Ag$_{2}$AsNbO$_{6}$ (#2) by SevenNet-l3i5 (machine-learned potential) -> G$_{H}$ 17.64 GPa, Hill Young's modulus E$_{H}$ 47.47 GPa, VRH Poisson's ratio 0.346, isotropic aggregate V$_{P}$ 3.795 km s⁻¹, v$_{t}$ (polycrystal) 1.843 km s⁻¹, elastic-constant Debye temperature T$_{D}$ 248.2 K
BiGaOSc$_{2}$ (#123) by rev-vdW-DF2 -> density of states within about 0.4 eV of the Fermi energy 0.679 states/eV per atom
GeIrNiTi (#119) by PET-OMat-S (machine-learned potential) -> mean atomic volume 13.8 Å³ per atom
GeSi$_{5}$Sn$_{2}$ (#111) by PET-MAD-S 1.6 (machine-learned potential) -> softest optical mode frequency at q = 0 (negative if unstable) 73.44 cm⁻¹
AsCaFMgO$_{4}$ (#15), under 12 GPa pressure by rMS-RPBEl -> theoretical E$_{g}$ 4.89 eV
MoNb$_{4}$ (#87), -0.5% biaxial strain parallel to (001) by HSEsol -> density of states within about 0.2 eV of the Fermi energy 0.964 states/eV per atom
BrF$_{6}$Li (#166) by rMS-RPBEl -> formation energy -1.23 eV/atom
Ga$_{5}$InSb$_{6}$ (#156) by r²SCAN+D3(BJ)+SOC -> formation energy -0.20 eV/atom
MnCo2Sn4 (R-3m) by MACE-MPA-0 (machine-learned potential) -> formation energy 0.08 eV/atom
HfNb3 (P4/mmm) by OFR2 -> theoretical E$_{g}$ 0.00 eV
Rh4AlGaSi4 (C2/m) by r²SCAN+rVV10 -> density of states within about 0.4 eV of the Fermi energy 0.235 states/eV per atom
ordered LiI0.5Br0.5 (I-42d) by r²SCAN -> calculated density 3.184 g/cm^3, average nearest-neighbor distance ⟨d$_{NN}$⟩ 2.604 Å, unit cell dimension a 6.128 Å, c-axis lattice parameter 12.26 Å, mean bond length at the I site for 4-fold coordination 2.768 Å